r2SCAN on r2SCAN+rVV10 geometries predicts that a Cl atom (in Cl3Si; bonded to Si, and to W of the surface; one of 2 alike) of the adsorbed product of the step SiCl4 → SiCl3* + Cl* on pristine W(110) (coverage 0.88 per nm²) (remark: the product may have lower forms) has a ground-state QTAIM charge of Cl of -0.72 e, a q$_{Bader}$(Cl) with the core hole (hole charge included) of -0.11 e and a number of electrons gained by the adsorbate on core-hole formation from Bader analysis, which overestimates the charge transfer of 0.61. PBEsol predicts that the amorphous phase of Ru$_{36}$Si$_{54}$O$_{10}$ (melt-quenched) (remark: its elements have begun to separate, so it may depend on the cell's size; a learned potential made the glass) has a shortest O–O nearest-neighbor distance of 2.34 Å, a smallest distance between oxygen and ruthenium atoms of 2.12 Å, a smallest distance between oxygen and silicon atoms of 1.61 Å, a shortest Ru–Ru nearest-neighbor distance of 2.64 Å, a smallest distance between ruthenium and silicon atoms of 2.22 Å and a shortest Si–Si nearest-neighbor distance of 2.25 Å. binary-encounter-Bethe (BEB) theory on G0W0 levels//ωB97X-D3(BJ) gives gaseous SiF2(SH) (name: difluoro(sulfanyl)silicon) (remark: this method missed its lab check) a peak electron-impact total ionization cross section (TICS) of 8.68 Å². DD-PBE0 on HSE06 geometries predicts that an aluminum atom occupying a hafnium lattice site adjacent to a tantalum atom occupying a hafnium lattice site (Al$_{\mathrm{Hf}}$–Ta$_{\mathrm{Hf}}$) in HfZrO$_4$ (No. 7) (polar orthorhombic phase, Hf and Zr in alternate (001) planes, charge +1, spin 1/2, about C1 symmetry, nucleus: Zr with 7 O at 2.01 to 2.37 Å, 2.37 Å from the atom with the most spin) has a ⁹¹Zr quadrupole coupling constant C$_Q$ of -49.3 MHz and an atomic spin population (Voronoi partitioning) of -0.007 electrons. r2SCAN+rVV10 predicts that a surface Ti atom (bonded to 8 Si, and to F of the adsorbate; 0.1 Å above the adsorbate-free surface's top heavy atom; one of 2 alike) beside intact adsorbed TiF4 on bare TiSi$_2$ (001) substrate (C54 phase) (coverage 0.64 per nm²) (remark: the thin slab distorts; the surface is metastable, as it has a lower form) has a smallest bond length d(Ti–Si) of 2.62 Å, a maximum bond distance r$_{max}$(Ti–Si) of 2.97 Å and a Ti–F bond length to the adsorbate of 1.96 Å. HSE06 ΔSCF on r2SCAN+rVV10 geometries gives an F atom (in C4F5; bonded to C; F-C 1.30 Å) of reacted hexafluorobutadiene (split into F (on Ga) and C4F5 (on Ga and O)) on bare β-Ga2O3(010) (coverage 0.73 per nm²) (remark: not checked against measurements; the surface is metastable, as it has a lower form; other products may be lower) a F 1s core-level shift vs. gas-phase C$_4$F$_6$ (F bonded to C, F–C bond length 1.31 Å) of -1.46 eV. PBEsol on HSE06 geometries gives a rhenium atom occupying a silicon lattice site (Re$_{\mathrm{Si}}$) in 4H-SiC (4H polytype, charge +2, spin 1/2, on the quasi-cubic site of Si, about C1 symmetry, nucleus: Si with 4 C at 1.87 to 1.92 Å, 3.17 Å from the atom with the most spin) (remark: the isotropic part lacks core polarization) an isotropic HFCC of ²⁹Si of -47.7 MHz and an axial component b of the ²⁹Si hyperfine tensor (A∥ = a + 2b) of -5.32 MHz. HISS gives the nitrogen interstitial (N$_{\mathrm{i}}$) in monoclinic ZrO$_2$ (No. 14) (net spin 1 μB at charge +4 and 0 μB at charge +3, in a metastable form at charge +3) (remark: one charge is never the lowest (negative U); such barriers missed their lab check, and real ones can be far lower) a classical electron-capture energy barrier from the crossing of the configuration-coordinate curves, initial charge +4 of 1.51 eV and an electron capture barrier from Marcus theory (initial charge state +4) of 1.14 eV. RPBE on r2SCAN geometries gives vacancy-assisted indium migration in AuAl$_2$ (No. 225) (on Al's site, paired with a vacancy of Al) (remark: not checked against measurements) an impurity–vacancy binding energy (positive if attractive) of 0.18 eV. r2SCAN+rVV10 gives perovskite-phase BaZrO$_3$ with 1 magnesium substituted for zirconium and 1 oxygen vacancy for every 8 formula units (lowest arrangement found, stress-free, space group P4mm, pseudocubic axes a ≤ b ≤ c) (remark: this method missed its lab check; functionals disagree on whether it's polar; its symmetry isn't settled) an ω$_{soft}$ (E ∥ a) of 117 1/cm, a soft TO mode frequency for E ∥ b of 117 1/cm, a frequency of the c-polarised soft phonon of 87 1/cm, an a-axis soft-mode contribution normalized to the a-axis ionic dielectric constant of 0.13, a soft-mode fraction of the ionic dielectric tensor component ε$_{ion}$,bb of 0.13 and a soft-mode fraction of the ionic dielectric tensor component ε$_{ion}$,cc of 0.25. ωB97M-V/C-PCM//B3LYP-D4 gives the wet-etch step in which HF in water breaks the Hf-O bond of the HfO$_2$ cluster model Hf(OH)$_3$-OHf(OH)$_3$ (no further explicit waters, etchant at 1 mol/L, a path on which the metal first binds the new group) (remark: this method missed its lab check; the metal has fewer neighbors than in many solids, so may react far more easily than its film; the metal may hold too few waters; ωB97M-V's barriers on metals are below measured ones; forms with a further bridge, which can be much lower, were left out) a Δ‡G at 25 °C (greatest increase from the reactants or any preceding local minimum) of 92.7 kJ/mol and a log10 of the per-bond transition state theory rate in s⁻¹ at 25 °C in 1 M etchant of -3.5. r2SCAN predicts that N on O's site next to Na on Zn's site in wurtzite ZnO (P63mc) (charge -1, C3v symmetry, local vibrational mode: the 2nd highest of 2, in a phonon gap) (remark: its lab check passed, but had no case like this) has a harmonic wavenumber ν̃ of 367 1/cm and a harmonic frequency ω with nitrogen-15 substituted for the defect's nitrogen-14 atom of 362 1/cm.